DFT results

Within r2SCAN+rVV10, In2Se3 (C2) is found to have a formation energy of -0.67 eV/atom. Experimentally, In2Se3 (SOL-A) has a formation enthalpy of -78 kcal/mol (298 K). Within PBEsol, CdSnSe2 (Pnma) is found to have a formation energy of -0.46 eV/atom. Within r2SCAN, against HSE06's band edges, interstitial H in wurtzite GaN (P63mc) is found to have a defect donor level below the conduction band edge of 0.51 eV, a deepest defect level measured from the nearest band edge of 0.51 eV, an acceptor charge transition level referenced to the VBM of 2.68 eV and a H⁺ interstitial formation energy at the valence band edge of 0.31 eV. SnSi9 (I-4m2) was studied in the study of doping limits (r2SCAN+rVV10, against HSE06's band edges), where its p-type doping limit relative to the valence band maximum equals -1.37 eV.